When Ba1 Co3 Fe3 K1 in Amm2 is calculated with r2SCAN meta-GGA, the largest atomic magnetic moment is 2.90 Bohr magnetons, the saturation magnetisation μ_0M_s is 0.00 T, the absolute DOS spin polarization at E_F is 0.00 % and the lowest energy among non-FM spin configurations, referenced to FM is -4 meV per magnetic atom.

When Tl2TiF6 in R-3m is calculated with r2SCAN meta-GGA, the theoretical electronic band gap is 4.2 eV.

When Ag2BeSiSe2S2 in C2 is calculated with HSE06 with spin-orbit coupling where it matters, averaged at 300 K, over all directions, the HSE06 mean hole effective mass m_h* is 0.97 mₑ.

We ran r2SCAN meta-GGA on Cs1 Ga1 Te2 in C2/c and found that its high-frequency dielectric constant ε_∞ (r2SCAN) is 4.86.

When alpha-bismuth stannate in Cc is calculated with r2SCAN meta-GGA, the theoretical density is 8.25 g cm⁻³, the signed distance to the hull of all other phases (positive above) is -32 meV/atom and the cohesive energy E_c is 4.42 eV/atom.

When the H_i defect in tantalum nitride (TaN) in Amm2 is calculated with r2SCAN meta-GGA, the binding energy for single-H insertion is -1.02 eV, the excess volume of the cell with one added H atom over the pristine cell is 2.0 Å³ and the net cell magnetic moment change ΔM for one added H atom is 0.00 Bohr magnetons.

When B2 La1 O6 Y1 in P-1 is calculated with r2SCAN meta-GGA, the atomic volume is 12 Å3/atom.

When Al2 K1 Na1 Se6 Si2 Te2 in P1 is calculated with r²SCAN+rVV10, the atomic volume is 29 Å3/atom.

When As2 In5 P1 Se3 in Pmm2 is calculated with HSEsol, the formation energy per atom is -0.5 eV/atom.

We ran r²SCAN+rVV10 on Al1 Ba1 Na1 Se4 Zn1 in P4/nbm and found that its shear modulus G is 24 GPa and its Young's modulus is 61 GPa.

When ordered Hg0.5Zn0.5Te in I-42d is calculated with a fit to the RPA's screening (on r²SCAN's bands), the inverse screening length is 1.15 Å⁻¹.

When the V_Se^{×} defect in Se1 Si4 Sr3 in Pnma is calculated with r2SCAN meta-GGA, the M_tot(with vacancy) − M_tot(pristine) is 0.00 Bohr magnetons.